Calculated properties

Ru2Al2Cu (space group P2/c, #13), superlattice, 2/2 stacking by r²SCAN -> mean distance from Al to its 12 nearest neighbours 2.673 Å, mean distance from Ru to its 12 nearest neighbours 2.679 Å